a bilayer of WSSe (S-W-Se from the bottom) on MoSSe (S-Mo-Se from the bottom) midway between AbA BcB and AbA CaC stacking (sites lettered from the bottom, anions in capitals, strained to a common lattice) was studied in HSE06-D3(BJ) on r²SCAN+rVV10 geometries (remark: not checked against measurements; sensitive to the layer spacing, which this method didn't relax), where its total energy relative to the AbA BcB configuration equals 31.21 meV per unit cell.

a parallel bilayer of WS2 with its upper layer shifted 5/12 of the cell's long diagonal from AbA AbA stacking (at -4% biaxial strain, sites lettered from the bottom, anions in capitals, AbA BcB is at 1/3) was studied in r²SCAN+rVV10 (remark: not checked against measurements), where its total energy relative to the AbA BcB configuration equals 6.60 meV per unit cell, its d_int (distance between the layers' facing atomic planes) equals 3.240 Å and its electrostatic potential of the top vacuum region relative to the bottom one equals -25.9 mV.